1. ZrFe2Si2 (Pbcm): r2SCAN E_form -0.5 eV/atom
2. HgCdTeS (R3m): the study of doping limits (r2SCAN, against HSE06's band edges) n-type doping limit below the conduction band minimum -0.45 eV, p-type dopability limit above the valence band edge -0.46 eV
3. Ag8Zn4MnSc3F28 (Pm), (101) surface: r2SCAN E_surf 0.5 J/m2
4. PtZnGa (Pnma): MS2 atomic volume 15 A^3/atom